At the LAK level, cubic perovskite AlBiO3 (remark: doubtful: it includes the strain energy of another functional's geometry) shows a heat of formation of -2.2 eV atom⁻¹.
At the DFT-LDA level, MoReSe4 (space group R3m) (remark: doubtful: it includes the strain energy of another functional's geometry) shows a heat of formation of -0.4 eV atom⁻¹.
At the vdW-DF-C09 level, ZrPbTe4 (space group Cmc21) (remark: doubtful: it includes the strain energy of another functional's geometry) shows a heat of formation of -0.5 eV atom⁻¹.
At the SevenNet-l3i5 (machine-learned potential) level, CdMgSSe (space group P3m1) shows a heat of formation of -1.0 eV atom⁻¹.
At the DFT (PBE) level, RhPtO4 (space group Pmmm) shows a heat of formation of -0.6 eV atom⁻¹.
At the PET-OMat-S (machine-learned potential) level, NiAg3In8 (space group C2) shows a heat of formation of 0.0 eV atom⁻¹.
According to rev-vdW-DF2, PbSn3O4 (space group Cm) has a heat of formation of -1.3 eV atom⁻¹.
As measured, SrTiO3 (cubic, Pm-3m) has a formation enthalpy of -1684 kJ/mol. At the DFT (PBEsol) level, SrTiO3 (space group R3m) shows a heat of formation of -3.3 eV atom⁻¹.